DFT results

According to RPBE, Au5Ba [No. 191] has an adsorption energy of H by RPBE of -0.039 eV, an adsorption energy of CO by RPBE of -0.36 eV and an adsorption energy of H less that of CO by RPBE of 0.32 eV.

According to r²SCAN+U, CuMn6P7O24 [No. 11] has a density of 3.58 g/cm³ and an energy above competing phases of 19 meV/atom.

At the HSE06 hybrid DFT level, CoCd31O16Te16 [No. 5] shows a computed band gap of 0.44 eV.

At the r2SCAN meta-GGA level, Al12FeMn [No. 38] shows a largest atomic moment of 1.01 μB, a magnetisation of 0.00 T and a size of the spin polarisation at Fermi level of 0.00 %.

According to r2SCAN meta-GGA, CoZrScSi2 (20-1) [No. 12] has a surface energy of 1.57 J/m².

According to r2SCAN meta-GGA, orthorhombic ScGdO3 has a bulk modulus of 177 GPa.

According to r2SCAN meta-GGA, Ag23Cu17 [No. 1] has a bulk modulus of 121 GPa.

According to r2SCAN meta-GGA, neutral V_Sb in Rh12Na2Sb7 [No. 174] has a change of the net moment by a vacancy of 0.00 μB.